First-principles data

BaPt2As2 in C2/m, No. 12 by r²SCAN -> imaginary part of the interband dielectric function at 3 eV 13, imaginary part of the interband dielectric function at 5 eV 6.5
orthorhombic TbPdAl by r²SCAN -> real part of the dielectric function at 633 nm -2.9, imaginary part of the dielectric function at 633 nm 18
MnCr2V3(PO4)6 in P1, No. 1 by r²SCAN+U -> ΔE to next VB (same spin) 0.00 eV
Mo2BC in Cmcm, No. 63 by r²SCAN -> plasma frequency ωp 4.84 eV, Fermi velocity vF (rms) 5.08 ×10⁵ m/s, figure of merit ρ0λ 11.3 ×10⁻¹⁶ Ω m², min. plasma freq. 3.14 eV, highest plasma frequency ωp in any direction 5.56 eV, product of bulk resistivity and mean free path (ρ0λ) along the optimal axis 8.76 ×10⁻¹⁶ Ω m²
TiNi12Sn3 in P4/mmm, No. 123 by r²SCAN -> plasma frequency ωp 1.99 eV, Fermi velocity vF (rms) 1.98 ×10⁵ m/s, figure of merit ρ0λ 29.2 ×10⁻¹⁶ Ω m², min. plasma freq. 1.74 eV, highest plasma frequency ωp in any direction 2.11 eV, product of bulk resistivity and mean free path (ρ0λ) along the optimal axis 26.8 ×10⁻¹⁶ Ω m²
CsRb2CaCl5 in Immm by r²SCAN+rVV10 shifted to the HSE06 gap -> photon energy at which the direct absorption coefficient reaches 1 μm⁻¹ 6.31 eV, calculated onset–gap separation (E_onset − E_gap) 0.25 eV, photon energy at which the direct absorption coefficient reaches 10 μm⁻¹ 7.27 eV, α_dir(589 nm) 0.00 per μm, maximum theoretical PV efficiency for a 0.5-micrometer-thick absorber (direct absorption only) 0.0 %
ScPdZn in I4mm, No. 107 by r²SCAN -> N_3d(EF) of Sc in states/(eV·Sc atom) 0.47, N_4d(EF) of Pd in states/(eV·Pd atom) 0.12, N_3d(EF) of Zn in states/(eV·Zn atom) 0.003
C9H10ClNO3 in Cc, No. 9 by r²SCAN+rVV10 -> first-neighbor distance r(H–O) 0.98 angstrom, first-neighbor distance r(H–N) 1.01 angstrom, first-neighbor distance r(C–H) 1.08 angstrom, first-neighbor distance r(C–O) 1.25 angstrom, shortest C–C distance 1.39 angstrom, first-neighbor distance r(C–Cl) 1.81 angstrom
RhRuF6 in P312 by r²SCAN -> average Rh Bader charge 1.66 e, average Ru Bader charge 1.90 e, average F Bader charge -0.59 e
Ca2Ir3InGa4 in P-4m2 by r²SCAN -> per-atom electron population of the occupied Ga(4s) states 1.2, DOS-weighted average of E − EF over occupied Ga 4s states -6.92 eV, per-atom electron population of the occupied Ga(4p) states 2.3, DOS-weighted average of E − EF over occupied Ga 4p states -3.44 eV
C12H19N3O5 in C2, No. 5 by r²SCAN+rVV10 -> energy separation between the two highest valence bands 0.03 eV
La2MgMnO6 in C2/m by r²SCAN+U -> electron density-of-states effective mass 2.0 m₀, Nc at room temperature 7.3e+19 per cm³, separation between the lowest conduction band and the next one of the same spin 0.25 eV, effective mass of holes 3.5 m₀, m*_DOS,h 4.8 m₀, effective density of states in the valence band at room temperature 2.6e+20 per cm³
ScHfZr2 in R3m, No. 160 by r²SCAN -> enthalpy of formation 0.05 eV per atom
D022 NbPd3 by r²SCAN -> imaginary part of the interband dielectric function at 3 eV 39, imaginary part of the interband dielectric function at 5 eV 7.5
Na3LiNiSeO6 in C2, No. 5 by r²SCAN+U -> magnetic moment per atom 0.17 μ_B/atom
InSnSe3 in P-31m, No. 162 by r²SCAN+rVV10 -> electric field gradient Vzz at In -2.05 ×10²¹ V/m², electric field gradient asymmetry η at the indium nucleus 0.00, In NQCC (absolute value) 38.2 MHz, highest pure quadrupole resonance frequency of indium 6.36 MHz, electric field gradient Vzz at Sn -10.9 ×10²¹ V/m², electric field gradient asymmetry η at the tin nucleus 0.00
Y2S in P-3m1, No. 164 by r²SCAN+rVV10 -> ρλ along the worst axis 78.4 ×10⁻¹⁶ Ω m²
Ca2Cu3Al in P63/mmc, No. 194 by r²SCAN -> ρλ along the worst axis 21.5 ×10⁻¹⁶ Ω m²
TaW in P4/nmm, No. 129 by r²SCAN -> N_5d(EF) of Ta in states/(eV·Ta atom) 0.57, N_5d(EF) of W in states/(eV·W atom) 0.39
In2GeSe in I-42d, No. 122 by r²SCAN+rVV10 -> per-atom electron population of the occupied In(5s) states 1.1, In 5s-band center vs. VBM (occupied states) -5.40 eV, per-atom electron population of the occupied In(5p) states 1.6, per-atom electron population of the occupied Ge(4s) states 1.3, Ge 4s-band center vs. VBM (occupied states) -8.11 eV, per-atom electron population of the occupied Ge(4p) states 3.1
Y2RhBi in P21/m, No. 11 by r²SCAN+rVV10 -> per-atom electron population of the occupied Bi(6p) states 3.8, DOS-weighted average of E − EF over occupied Bi 6p states -2.88 eV
Cs2Cu2P6O18·8H2O in P-1, No. 2 by r²SCAN -> elastic tensor component C24 -0.3 GPa, elastic tensor component C25 -1.7 GPa, elastic tensor component C26 -5.4 GPa, elastic tensor component C34 -3.2 GPa, elastic tensor component C35 0.0 GPa, elastic tensor component C36 -4.2 GPa
YSi3 in I4/mmm by r²SCAN -> small-sphere absorption in water over the 400–700 nm range 9.2 μm²/μm³, small-sphere absorption in water over the 700–1350 nm range 3.7 μm²/μm³
TiV5Au2 in P-4m2, No. 115 by r²SCAN -> real part of the dielectric function at 633 nm -3.1, imaginary part of the dielectric function at 633 nm 30